Mg₂GaPN₄ (Pmn2₁) was studied in DFT-HSE06, where its theoretical widest gap near the Fermi level equals 4.063 eV and its theoretical gap between filled and empty levels equals 4.063 eV.

Within PET-OMAD-S (machine-learned potential), the (100) surface of Al2PAs (Pmn21) (3.9 Å film) is found to have a surface energy of 0.74 J/m².

A neutral Te-on-Ga antisite (Te_Ga) (next to 3 Se and 1 Te) in Ga₂Se₂Te (Cc) (40 atoms/cell) was studied in DFT-HSE06 (remark: doubtful), where its theoretical widest gap near the Fermi level equals 0.826 eV.

Within DFT-r2SCAN, a neutral Pb-on-Te antisite (Pb_Te) in Pb₄S₂SeTe (C2) (supercell size: 32 atoms, reference: pure elements) is found to have a formation energy of 2.50 eV.

A neutral Ir-on-Cu antisite in Mg2IrCu3 (R-3m) (24-atom cell) was studied in DFT-r2SCAN, where its density of states within about 0.4 eV of the Fermi level equals 0.457 states/eV per atom.

Ir₃Si₂ (P3̄m1) was studied in DFT-r2SCAN, where its density of states within about 0.4 eV of the Fermi level equals 0.186 states/eV per atom.

In substituting for Ge in Fe3Sn2Ge (P6/mmm) (1 in 6) was studied in DFT-PBEsol (remark: not the ground state), where its density of states within about 0.4 eV of the Fermi level equals 0.859 states/eV per atom, its spin polarisation near the Fermi level equals -45.76 % and its largest spin moment on one atom equals 1.840 μB.

Within DFT-r2SCAN, the (110) surface plane of Mg₂Sc₂Cu (I4/mmm) (thickness t = 9.2 Å) is found to have a mean distance to the nearest neighbour of 2.789 Å, a distance between the film's outermost nuclei of 6.924 Å and a shortest distance between two atoms of 2.619 Å.

The (100) surface plane of ordered CdS₀.₅Te₀.₅ (Pmn2₁) (thickness t = 10.9 Å) was studied in DFT-HSE06, where its surface energy equals 0.26 J/m².

The (112̄0) surface plane of LaNiO₆I (P312) (thickness t = 10.4 Å) was studied in r²SCAN+rVV10, where its electron affinity equals 5.45 eV.

Within DFT-PBEsol, the (101̄0) surface plane of Pb₅CdS₆ (P3̄m1) (thickness t = 10.7 Å) is found to have a theoretical band gap of 0.77 eV.

Within DFT-PBEsol, SrCuTeO6 (P312) is found to have a density of states within about 0.4 eV of the Fermi level of 0.396 states/eV per atom, a spin polarisation near the Fermi level of 40.48 % and a largest spin moment on one atom of 0.414 μB.